Calculated properties

formula; space group; method; remark; energy of mixing from InGaO3 and InAlO3 in the Cmc21 structure [meV/atom]
monoclinic In₂AlGaO₆ (indium aluminum gallium oxide); Cm; HSE06+D3(BJ); doubtful: it includes the strain energy of another functional's geometry; 2.170